When Er₂LuC₂ (space group C2/m) is calculated with DFT (r2SCAN), the formation energy is -0.49 eV/atom.
When Ta₃Ni₂Ga (space group C2/m) is calculated with DFT (r2SCAN) (remark: the magnetic order is undecided), the magnetic moment is 0.01 μB/atom.
When the SrYCuFeO₅(113) surface (space group P4/nmm) is calculated with r2SCAN+U (remark: may be polar), the surface energy is 1.13 J/m2.
We ran DFT (r2SCAN) on MnFeSi2 (space group P21) (no spin) and found that its computed band gap is 0.00 eV.
We ran r2SCAN+U on NbV₂O₆ (space group C2/m) and found that its density is 4.36 g/cm³, its energy above competing phases is 12 meV/atom and its states at Fermi level is 0.28 per eV per atom.
We ran DFT (r2SCAN) on ordered In₀.₂₅Ga₀.₇₅N (space group P6₃mc) and found that its volume is 12.3 Å³/atom.
We ran hybrid DFT (HSE06) on Cd3IrO6 (space group Ia-3) and found that its formation energy is -0.80 eV/atom.
When the FeNi₂Pt₂(211) surface (space group P4/m) is calculated with DFT (r2SCAN), the surface energy is 1.85 J/m2.
We ran DFT (r2SCAN) on NaTaWN₄ (space group P1̄) and found that its density is 7.66 g/cm³ and its cohesive energy is 5.90 eV/atom.
We ran DFT (r2SCAN) on rhombohedral perovskite BaCeO₃ and found that its magnetic moment is 0.00 μB/atom.
We ran DFT (r2SCAN) on Sc₃Cu₅ (space group P2₁) (without spin polarization) and found that its volume is 15.6 Å³/atom.
We ran r2SCAN+rVV10 on Al2Ge2TeSe (space group R3m) and found that its volume is 26.1 Å³/atom.
When Y₉C (space group P2₁/m) is calculated with DFT (r2SCAN) (remark: the magnetic order is undecided), the magnetic moment is 0.30 μB/atom.
We ran the RPA on the spins' coupling (on r2SCAN+U's orbitals) on Cr₂Ru₂O₁₁ (space group R3̄c) and found that its lead of parallel spins by the RPA is -381 meV per magnetic atom and its coupling across one anion by the RPA is -127.0 meV.
We ran r2SCAN+U+rVV10 on AuCr₂SbO₄ (space group C2/m) and found that its largest atomic moment is 2.44 μB, its magnetisation is 0.00 T, its size of the spin polarisation at Fermi level is 0.00 % and its lead of parallel spins over the best other order is -21 meV per magnetic atom.
We ran r2SCAN+U on NiGeRuO₅ (space group Cc) and found that its largest atomic moment is 1.62 μB, its magnetisation is 0.00 T and its lead of parallel spins over the best other order is -44 meV per magnetic atom.
When Ca₃La₂Fe₂Nb₂As₂N₆S (space group I4/mmm) is calculated with DFT (PBEsol), the formation energy is -1.24 eV/atom.
When Ba2Ag2WTe5 (space group P-1) is calculated with DFT (r2SCAN), the density is 6.83 g/cm³, the energy above competing phases is 80 meV/atom, the cohesive energy is 3.76 eV/atom and the states at Fermi level is 0.13 per eV per atom.
We ran DFT (r2SCAN) on Mn₃SiO₈ (space group C2/m) and found that its largest atomic moment is 2.42 μB, its magnetisation is 0.00 T and its lead of parallel spins over the best other order is -42 meV per magnetic atom.
When the (010) surface of Ca3TbAlTi3O12 (space group Pc) is calculated with DFT (r2SCAN) (remark: 4f levels left out), the ionization potential is 6.57 eV.
We ran DFT (r2SCAN) on Ca₂MnAl₃ (space group P6₃/mmc) and found that its largest atomic moment is 3.79 μB, its magnetisation is 0.00 T, its size of the spin polarisation at Fermi level is 0.00 % and its lead of parallel spins over the best other order is -10 meV per magnetic atom.
We ran DFT (r2SCAN) on MgBeH₄ (space group Pnma) and found that its density is 1.15 g/cm³, its energy above competing phases is -1 meV/atom and its cohesive energy is 2.65 eV/atom.
We ran DFT (r2SCAN) on Nb₃NiSi₂ (space group P2₁/m) and found that its formation energy is -0.65 eV/atom.
We ran r2SCAN+rVV10 on PdTeO4 (space group P2/m) and found that its computed band gap is 0.77 eV.